First-principles data

Formula, Symmetry, Case, Theory, Density of states within about 0.4 eV of the Fermi energy [states/eV per atom]
NbIr4Al5, P4/mmm, "Cd substituting for Al (site 3 of 3), 1 in 20", LDA, 0.268
orthorhombic Mg2PtPd3, "Cmmm, orthorhombic", -, HSE06, 0.302
triclinic ordered Ta0.5Nb0.5C, "P-1, triclinic", -, PBEsol, 0.336
tetragonal dinickel boride, "I4/mcm, tetragonal", "Be dopant on a Ni site (Be_Ni), 1 in 16", PBEsol, 0.582